Simulation summary

We ran r2SCAN ΔSCF on r2SCAN+rVV10 geometries on a C atom (bonded to 3 H and N; one of 3 alike) of intact adsorbed NMe3 on Ru(0001)-(2×2) with 0.25 ML of O in hcp sites (coverage 0.99 × 10¹⁴ cm⁻²) (remark: not checked against measurements) and found that its core-level C 1s binding-energy shift (relative to C bonded to 3 H and N in gaseous NMe3, after adding the adsorbate-free surface's work function) is -0.75 eV, its initial-state part of the C 1s shift (relative to C bonded to 3 H and N in gaseous NMe3, after adding the adsorbate-free surface's work function) is 1.44 eV and its final-state (screening) part of the C 1s shift (relative to C bonded to 3 H and N in gaseous NMe3, after adding the adsorbate-free surface's work function) is -2.19 eV.
We ran PBEsol ΔSCF on r2SCAN+rVV10 geometries on a C atom (in C12H30HfN3; bonded to 3 H and C; one of 6 alike) of the adsorbed product of the step Si-H* + Hf(NEt2)4 → Si-Hf(NEt2)3* + HNEt2 on dimerized Si(100) (2×1) with a monolayer of H, one on each dimer atom (coverage 0.85 × 10¹⁴ cm⁻²) (remark: not checked against measurements; the product may have lower forms) and found that its core-level C 1s binding-energy shift (relative to C bonded to 3 H and C in gaseous Hf(NEt2)4) is -0.11 eV.